Crystal & Space group & System & Method & Remark & Result & experiment \\
\hline
In2Al3N3P2 & R3m & - & DFT-r2SCAN & - & density 4.315 g/cm³; mean distance to the nearest neighbour 2.068 Å; lattice constant a 3.515 Å; lattice constant c 44.72 Å; mean distance from the In site to its first shell of neighbours 2.161 Å & - \\
Cs2AgBiCl6 double perovskite & Fm-3m & -0.75% biaxial strain in the (001) plane & DFT-HSE06 & - & density 4.119 g/cm³; mean distance to the nearest neighbour 2.925 Å; shortest distance from Ag to its first shell of neighbours 2.708 Å; longest distance from Ag to its first shell of neighbours 2.782 Å; strain normal to the (001) plane 0.765 % & - \\
KFeHf2O6 (potassium iron hafnium oxide) & Amm2 & - & DFT-r2SCAN & not the ground state & density 6.672 g/cm³; mean distance to the nearest neighbour 2.063 Å; lattice constant a 8.087 Å; lattice constant b 5.645 Å; lattice constant c 5.974 Å; mean distance from the Fe site to its 5 nearest neighbours 2.085 Å & - \\
Fe3GaN (iron gallium nitride) & Cmcm & - & DFT-PBEsol & - & density 8.151 g/cm³; mean distance to the nearest neighbour 1.985 Å; lattice constant a 2.730 Å; lattice constant b 9.796 Å; lattice constant c 7.656 Å; mean distance from the Fe site to its 2 nearest neighbours 1.885 Å & - \\
BeCdSnO4 & P-42c & - & DFT-HSE06 & - & density 5.332 g/cm³; mean distance to the nearest neighbour 1.762 Å; lattice constant a 4.993 Å; lattice constant c 7.600 Å & - \\
In2Al4N3P3 & P3m1 & - & DFT-r2SCAN & - & density 3.910 g/cm³; mean distance to the nearest neighbour 2.106 Å; lattice constant a 3.595 Å; lattice constant c 17.92 Å; mean distance from the P site to its first shell of neighbours 2.330 Å & - \\
Pb2H7NS & Cc & - & r²SCAN+rVV10 & - & density 4.855 g/cm³; mean distance to the nearest neighbour 1.481 Å; lattice constant a 7.160 Å; lattice constant b 11.13 Å; lattice constant c 8.618 Å; β of the conventional cell 111.3 ° & - \\
Ba4TaNbO9 & P3c1 & - & DFT-r2SCAN & - & density 6.201 g/cm³; mean distance to the nearest neighbour 2.137 Å; lattice constant a 6.198 Å; lattice constant c 15.57 Å; mean distance from the Ba site to its first shell of neighbours 2.684 Å & - \\
WCo3 intermetallic & Pm-3n & - & DFT-r2SCAN & - & density 12.64 g/cm³; mean distance to the nearest neighbour 2.347 Å; lattice constant a 4.559 Å; mean distance from the Co site to its 14 nearest neighbours 2.649 Å & - \\
Ir3CuN (iridium copper nitride) & Pm-3m & - & DFT-r2SCAN & - & density 16.76 g/cm³; mean distance to the nearest neighbour 2.175 Å; lattice constant a 4.017 Å; mean distance from the Ir site to its 2 nearest neighbours 2.009 Å & - \\
face-centered cubic niobium metal & - & - & DFT-PBEsol & - & density 8.538 g/cm³; mean distance to the nearest neighbour 2.945 Å; lattice constant a 4.165 Å; mean distance from the Nb site to its 12 nearest neighbours 2.945 Å & Nb (Im-3m): density 8.58 g/cm³ (298 K, from structural data) \\
CdSe (cadmium selenide) & R-3m & - & HSE06+D3 & - & density 5.176 g/cm³; mean distance to the nearest neighbour 2.631 Å; lattice constant a 4.421 Å; lattice constant c 21.77 Å; mean distance from the Cd site to its 4 nearest neighbours 2.689 Å & CdSe (cadmoselite, wurtzite type, P63mc): density 5.66 g/cm³ (X-ray density) \\
LaAu4Pb3 intermetallic & P4/mmm & - & DFT-r2SCAN & - & density 12.49 g/cm³; mean distance to the nearest neighbour 2.922 Å; lattice constant a 5.629 Å; lattice constant c 6.498 Å; mean distance from the Pb site to its first shell of neighbours 3.055 Å & - \\
InGa2AlSb4 (indium gallium aluminum antimonide) & Aem2 & - & DFT-r2SCAN & - & density 5.227 g/cm³; mean distance to the nearest neighbour 2.681 Å; lattice constant a 8.853 Å; lattice constant b 8.831 Å; lattice constant c 12.49 Å & - \\
NaSrHgBi intermetallic & F-43m & -3% biaxial strain in the (001) plane & DFT-HSE06 & - & density 7.254 g/cm³; mean distance to the nearest neighbour 3.383 Å; shortest distance from Hg to its first shell of neighbours 3.383 Å; longest distance from Hg to its first shell of neighbours 3.383 Å; strain normal to the (001) plane 1.751 % & - \\
CsPdO6Br & P312 & - & DFT-r2SCAN & - & density 4.641 g/cm³; mean distance to the nearest neighbour 1.967 Å; lattice constant a 5.017 Å; lattice constant c 6.817 Å; mean distance from the Br site to its 6 nearest neighbours 1.815 Å & - \\
CuAl2NSe2 & I-4m2 & - & DFT-r2SCAN & - & density 4.701 g/cm³; mean distance to the nearest neighbour 2.183 Å; lattice constant a 3.595 Å; lattice constant c 15.82 Å; mean distance from the N site to its 4 nearest neighbours 2.003 Å & - \\
Hf4GaO8 & F-43m & -0.5% biaxial strain in the (001) plane & DFT-r2SCAN & - & density 7.793 g/cm³; mean distance to the nearest neighbour 2.134 Å; shortest distance from O to its first shell of neighbours 2.109 Å; longest distance from O to its first shell of neighbours 2.335 Å; strain normal to the (001) plane 0.657 % & - \\
TaCuAgAl intermetallic & F-43m & - & DFT-r2SCAN & - & density 10.18 g/cm³; mean distance to the nearest neighbour 2.718 Å; lattice constant a 6.278 Å; mean distance from the Cu site to its 8 nearest neighbours 2.718 Å & - \\
Fe2NiPdTe8 (iron nickel palladium telluride) & C2/m & - & DFT-PBEsol & - & density 8.031 g/cm³; mean distance to the nearest neighbour 2.536 Å; lattice constant a 10.66 Å; lattice constant b 7.593 Å; lattice constant c 8.450 Å; β of the conventional cell 128.3 ° & - \\
Pb2Zr3O8 & C2/m & - & DFT-r2SCAN & - & density 6.512 g/cm³; mean distance to the nearest neighbour 2.133 Å; lattice constant a 12.30 Å; lattice constant b 6.492 Å; lattice constant c 5.557 Å; β of the conventional cell 110.3 ° & - \\
Nb2WReTe8 (niobium tungsten rhenium telluride) & Pmm2 & - & r²SCAN+rVV10 & - & density 8.289 g/cm³; mean distance to the nearest neighbour 2.738 Å; lattice constant a 3.645 Å; lattice constant b 13.86 Å; lattice constant c 6.252 Å; mean distance from the Te site to its 3 nearest neighbours 2.754 Å & - \\
SnI2 (tin diiodide) & Pnma & - & r²SCAN+rVV10 & - & density 5.201 g/cm³; mean distance to the nearest neighbour 3.019 Å; lattice constant a 8.540 Å; lattice constant b 4.399 Å; lattice constant c 12.66 Å; mean distance from the I site to its first shell of neighbours 3.061 Å & SnI2 (C2/m): density 5.21 g/cm³ (288 to 298 K) \\
CoFe7 intermetallic & Fm-3m & - & DFT-r2SCAN & - & density 7.826 g/cm³; mean distance to the nearest neighbour 2.565 Å; lattice constant a 7.255 Å; mean distance from the Fe site to its 12 nearest neighbours 2.565 Å & - \\
CoNiAl2 intermetallic & P21/m & - & DFT-r2SCAN & - & density 5.921 g/cm³; mean distance to the nearest neighbour 2.426 Å; lattice constant a 5.034 Å; lattice constant b 2.666 Å; lattice constant c 7.172 Å; β of the conventional cell 90.20 ° & - \\
MoRu2RhAl2 intermetallic & P4mm & - & DFT-r2SCAN & - & density 9.197 g/cm³; mean distance to the nearest neighbour 2.582 Å; lattice constant a 2.939 Å; lattice constant c 9.512 Å; mean distance from the Mo site to its 14 nearest neighbours 2.853 Å & - \\
C3H20N4S10 & Fmm2 & - & r²SCAN+D3(BJ) & - & density 1.435 g/cm³; mean distance to the nearest neighbour 1.281 Å; lattice constant a 8.030 Å; lattice constant b 19.55 Å; lattice constant c 12.76 Å; mean distance from the S site to its first shell of neighbours 1.586 Å & - \\
Hf4Ru5Li intermetallic & P4/mmm & - & DFT-r2SCAN & - & density 12.69 g/cm³; mean distance to the nearest neighbour 2.722 Å; lattice constant a 3.215 Å; lattice constant c 15.52 Å; mean distance from the Li site to its 14 nearest neighbours 2.850 Å & - \\
CuInSn intermetallic & R3m & - & DFT-r2SCAN & - & density 7.652 g/cm³; mean distance to the nearest neighbour 2.720 Å; lattice constant a 3.422 Å; lattice constant c 19.08 Å; mean distance from the Cu site to its 12 nearest neighbours 3.071 Å & - \\
WSn4C5 & P3m1 & - & DFT-r2SCAN & - & density 7.737 g/cm³; mean distance to the nearest neighbour 2.129 Å; lattice constant a 3.494 Å; lattice constant c 14.59 Å; mean distance from the Sn site to its 4 nearest neighbours 2.172 Å & - \\
CuSnSi2O6 & R-3 & - & r²SCAN+rVV10 & - & density 5.322 g/cm³; mean distance to the nearest neighbour 1.830 Å; lattice constant a 4.758 Å; lattice constant c 31.94 Å; mean distance from the Cu site to its 3 nearest neighbours 1.954 Å & - \\
AuCo2InSn4 intermetallic & P-3m1 & - & DFT-r2SCAN & - & density 9.242 g/cm³; mean distance to the nearest neighbour 2.616 Å; lattice constant a 4.206 Å; lattice constant c 10.61 Å; mean distance from the Co site to its 8 nearest neighbours 2.631 Å & - \\